We ran PET-OMat-S (machine-learned potential) on the (010) surface of Li2TlCl3 in Immm (5.1 Å film) and found that its specific surface energy is 0.1 J m-2.
We ran PBEsol on Rh5MoV4 in P4/mmm, no. 123 and found that its density of states N(E) averaged over approximately EF ± 0.4 eV is 1.001 states/eV per atom, its Voigt–Reuss–Hill shear modulus is 121.3 GPa, its polycrystalline Young's modulus (Hill) is 315.9 GPa, its elastic constant C11 is 488.2 GPa, its elastic constant C12 is 121.1 GPa and its elastic constant C13 is 187.4 GPa.